Simulation summary

Ti4GaGe7 (C2), Al substituting for Ge (site 1 of 5), 1 in 28 / SOGGA (remark: doubtful: it includes the strain energy of another functional's geometry) / ΔE_sub: 0.21 eV
KBaVF6 (P3m1), neutral F vacancy (site 2 of 2), 27-atom cell / HSE06 (remark: doubtful) / calculated max. energy gap near EF: 3.078 eV